Si vacancy with added H near the interface of SiO2 on the polar faces of 4H-SiC, 4H-SiC(0001) Si-face/SiO2, interface no. 1, 3.2 Å on the semiconductor side by DFT-HSE06 (remark: one site in one model; the defect moves or rebonds away from this site; this method missed its lab check) → thermodynamic transition level ε(+1/-1) relative to the 4H-SiC valence band maximum 1.47 eV